First-principles data

ZnHfO3 in R-3
functional: TASK
me*: 1.72 mₑ

orthorhombic CsKAu2F8 in Imm2
functional: r²SCAN
remark: doubtful
me*: 2.48 mₑ

cubic ScSeCl in F-43m
functional: vdW-DF-C09
remark: doubtful
me*: 0.77 mₑ

RbNa2CuO2 in I4/mmm
functional: WC
me*: 0.66 mₑ

FrKBr2 in R-3m
functional: LDA (VWN)
me*: 0.34 mₑ

orthorhombic Ba2Ac2O4IBr in Amm2
functional: PBEsol
me*: 0.37 mₑ

trigonal MgHgZn2Se4 in P3m1
functional: HSE03
me*: 0.11 mₑ

triclinic RbPCl3F in P1
functional: AM05
remark: doubtful
me*: 5.33 mₑ

Ag2Hg2Sc2TeS5 in P1
functional: HISS
me*: 0.32 mₑ

trigonal BaV2F6 in P-31m
functional: PBEsol
remark: not the ground state
me*: 0.61 mₑ

orthorhombic MgCd3S2Te2 in Fmm2
functional: r²SCAN
me*: 0.16 mₑ

half-Heusler HfRhAs
functional: LDA
remark: doubtful: the gap is so narrow that the bands may be inverted
me*: 0.10 mₑ

monoclinic SrIn2I4 in C2/m
functional: r²SCAN
me*: 0.43 mₑ

rhombohedral LuCaPO in R-3m
functional: PBEsol+D3(BJ)
me*: 1.60 mₑ

orthorhombic CsRbSe2 in Pmc21
functional: MGGAC
me*: 1.34 mₑ

trigonal CaMg2Se3 in P-3m1
functional: TASK
me*: 0.47 mₑ